Calculated properties

| compound | space group | method | result |
|---|---|---|---|
| PtTaSi | F$\bar{4}$3m, no. 216 | WC | computed E$_g$ 0.00 eV |
| NaLiBa2Bi2 | P-62m | PBE+D3(BJ) | ΔE$_f$ -0.89 eV atom⁻¹ |